Calculated properties

With HSE06-D3(BJ)//r²SCAN+rVV10, we obtain for the etch step H2O2(g) → H2O (near the surface, with no covalent bond to it) + O (on the site's own Si and its neighbour Ge), with the surface's Si-Ge (the named bond) parted (the first reaction of H2O2 near the Si-Ge dimer bond of (*Ge)2(*GeH)SiH; Ge in place of three of the site's Si neighbours) on Si(100)-(2×1), with one H on each dimer atom (1.18 nm² cell) (remark: r2SCAN+rVV10 missed its lab check on barriers; another bond may react more easily) an activation barrier (from the adsorbed state) of 1.05 eV, a transition-state energy (relative to the separated reactants) of 0.84 eV, a reverse barrier of 5.42 eV and an overall barrier (largest rise from any state to a later one) of 1.05 eV.

With HSE06-D3(BJ)//r²SCAN+rVV10 with a ωB97M-V cluster correction, we obtain for the etch step (*O)3Si(CH3) + HF(g) → (*O)2SiF(CH3) + *OH (HF breaking the Si-O back bond) on a-SiO2 with 4.1 Si-CH3 groups/nm² (at the silicon atom originally bound to oxygen at 1.62, 1.64 and 1.67 Å and to carbon at 1.85 Å, with the 1.62 Å bond being cleaved, 1.45 nm² slab model) (remark: r2SCAN+rVV10 missed its lab check on barriers; may include the release of crowding strain; one patch of a glass that a learned potential made; one site of one small amorphous model) an activation barrier (from the adsorbed state) of 1.17 eV, a transition-state energy (relative to the separated reactants) of 0.80 eV and a reverse barrier of 0.91 eV.

Calculations on the etch step (*Ge)(*Si)SiF2 + H(g) → (*Si)SiHF2 + *Ge• (H• breaking the Si-Ge back bond, from the Si side; once the site has reacted with 1 F2) on Si0.5Ge0.5(100) (2×1) reconstruction with one F on each atom of the dimers (initial coordination shell of one Si at the site: 2 F at 1.59 and 1.59 Å, 1 Si at 2.34 Å, 1 Ge at 2.38 Å, supercell area 1.22 nm²) with r²SCAN+rVV10 (remark: this method missed its lab check on barriers; no saddle was found; one random arrangement of the alloy; semilocal DFT tends to lower or remove radicals' barriers) yield an activation barrier (from the start of the path) of 0.00 eV.